## a free-standing (111) film of 8 cation layers cut from monoclinic (P21/c) HfO2, with 4 H2O taken up on each face per 49 Å² cell
PBEsol on r2SCAN+rVV10 geometries results
remark: the same calculation in r2SCAN+rVV10 missed its lab check
γ_surf (mean of both faces, relative to the crystal and free H2O at 0 K): -0.24 J m-2
reaction energy per H2O taken up by the bare film (negative if exothermic): -1.244 eV

## pristine Mo(110) against AlN(0001) whose top-layer Al atoms carry NH2 (75%) or NH3 (25%), initial uptake of MoCl5 after the inhibitor 3-hexyne (100 Pa; a full layer wherever it stays), P_prec = 10 Pa
transition-state theory on optB88-vdW//r2SCAN+rVV10 (no better than guessing on published processes) results
remark: r2SCAN+rVV10 missed its lab check on sticking probabilities; first steps on ideal surfaces, not a film's selectivity; the limits are for a further step that takes 1 s or no time; this approach missed its lab check on selectivity; uptake on AlN may be too low; uptake on Mo(110) is rough
lower bound on log10 of the ratio of uptake rates, Mo(110) to AlN, at 400 °C: -1.3
lower bound on log10 of the ratio of uptake rates, Mo(110) to AlN, at 550 °C: -3.4
upper limit of log10(R_Mo(110)/R_AlN) for uptake at 400 °C: 3.3
upper limit of log10(R_Mo(110)/R_AlN) for uptake at 550 °C: 3.2